Simulation summary

Task: estimate the GGA-PBEsol result for MnFe3 (P2/m).
Answer: a 2.389 angstrom, cell length b 3.945 angstrom, c-axis lattice parameter 4.624 angstrom, ρ 8.605 g/cm^3, average nearest-neighbor distance ⟨d_NN⟩ 2.389 angstrom and cell angle beta (conventional cell) 99.87 degrees

Q: What does r2SCAN-L give for In3Rh (Pnma) (remark: doubtful: it includes the strain energy of another functional's geometry)?
A: The E_form is -0.3 eV/atom.

Task: estimate the LAK result for Cu3Nb (Fm-3m).
Answer: atomic volume 14 Å^3/atom

Task: estimate the r2SCAN+rVV10 result for HgYSTe (R-3m).
Answer: atomic volume 28 Å^3/atom